Simulation summary

Compound  Space group  Case  Functional  d(C–O) in the lowest-energy structure found [Å]
Ru  P6_3/mmc, hexagonal  interstitial C paired with interstitial O, 96-site supercell  r2SCAN meta-GGA  4.14